Simulation summary

La2LuV3O12 (space group C2/c) was studied in r²SCAN, where its shear modulus equals 51 GPa and its Young's modulus equals 137 GPa.
NaSrCa2Nb4O12 (space group Pm) was studied in r²SCAN, where its shear modulus equals 86 GPa and its Young's modulus equals 220 GPa.
Within r²SCAN, LuScNi4B4C2 (space group P4/mmm) is found to have a shear modulus of 81 GPa and a Young's modulus of 214 GPa.
Within r2SCAN+rVV10, MgIn3N4 (space group P-43m) is found to have a shear modulus of 38 GPa and a Young's modulus of 103 GPa.
Mg4Pt2H (space group I-42m) was studied in GGA-PBEsol, where its shear modulus equals 38 GPa and its Young's modulus equals 99 GPa.
LiSb3Te2 (space group P-3m1) was studied in r2SCAN+rVV10, where its shear modulus equals 27 GPa and its Young's modulus equals 67 GPa.
Within r²SCAN, patrónite (VS4) is found to have a shear modulus of 7 GPa and a Young's modulus of 18 GPa.
Within r2SCAN+U, Ba2CuMoO6 (space group I4/mmm) is found to have a shear modulus of 64 GPa and a Young's modulus of 165 GPa.
InAlSb2 (space group Pna2_1) was studied in r2SCAN+rVV10, where its shear modulus equals 27 GPa and its Young's modulus equals 68 GPa.
Within r2SCAN+U, FeAuO2 (space group P4_12_12) is found to have a shear modulus of 13 GPa and a Young's modulus of 38 GPa.
Within r²SCAN, Sr2NiH6 (space group Cmce) is found to have a shear modulus of 35 GPa and a Young's modulus of 83 GPa.
Within r²SCAN, Sc3InN2 (space group P6_3/mmc) is found to have a shear modulus of 93 GPa and a Young's modulus of 226 GPa.